First-principles data

RuI3 in P-31m, sheet, 1 layer / r2SCAN / D(E) averaged from about 0.2 eV below to about 0.2 eV above E$_{F}$ 0.546 states/eV per atom / spin polarization ratio near the Fermi energy -98.56 % / maximum spin magnetic moment on a single atom 0.684 μ_B
MgNi$_{4}$P$_{2}$ in R-3m, No. 166 / HSE12 / D(E) averaged from about 0.2 eV below to about 0.2 eV above E$_{F}$ 0.384 states/eV per atom
Ti3CoPd2 in P4/mmm, (101) surface, 10.8 Å film / SOGGA / D(E) averaged from about 0.2 eV below to about 0.2 eV above E$_{F}$ 1.262 states/eV per atom / maximum spin magnetic moment on a single atom 0.000 μ_B
YRhGe in Pnma, No. 62, (110) slab, 7.2 Å film / HISS / D(E) averaged from about 0.2 eV below to about 0.2 eV above E$_{F}$ 0.365 states/eV per atom
NbWS3Se in Pm, sheet, 2 layers / optB88-vdW / D(E) averaged from about 0.2 eV below to about 0.2 eV above E$_{F}$ 0.462 states/eV per atom
Mn$_{3}$Co in I4/mmm, No. 139, (100) slab, 6.9 Å film / PBEsol (remark: doubtful) / D(E) averaged from about 0.2 eV below to about 0.2 eV above E$_{F}$ 1.112 states/eV per atom / spin polarization ratio near the Fermi energy 4.54 % / maximum spin magnetic moment on a single atom 3.492 μ_B
SrAuP in Immm, No. 71, (100) slab, 6.4 Å film / optB88-vdW / D(E) averaged from about 0.2 eV below to about 0.2 eV above E$_{F}$ 0.318 states/eV per atom
WRhPt in Imm2, No. 44, (100) slab, 5.5 Å film / r2SCAN / D(E) averaged from about 0.2 eV below to about 0.2 eV above E$_{F}$ 0.723 states/eV per atom
Ba$_{3}$Ge$_{4}$ in Immm, No. 71, (100) slab, 4.2 Å film / HSE06 / D(E) averaged from about 0.2 eV below to about 0.2 eV above E$_{F}$ 0.712 states/eV per atom
Ni2In-type FeNiGe, (11-20) slab, 8.0 Å film / optB88-vdW (remark: not the ground state) / D(E) averaged from about 0.2 eV below to about 0.2 eV above E$_{F}$ 0.969 states/eV per atom / spin polarization ratio near the Fermi energy -56.57 % / maximum spin magnetic moment on a single atom 2.536 μ_B
CeSF in P4/nmm, No. 129, (100) slab, 13.6 Å film / MS-PBEl / D(E) averaged from about 0.2 eV below to about 0.2 eV above E$_{F}$ 1.179 states/eV per atom / spin polarization ratio near the Fermi energy 98.30 % / maximum spin magnetic moment on a single atom 0.938 μ_B
La2PdAgGe2 in P-6m2, (11-20) surface, 4.4 Å film / HISS / D(E) averaged from about 0.2 eV below to about 0.2 eV above E$_{F}$ 0.731 states/eV per atom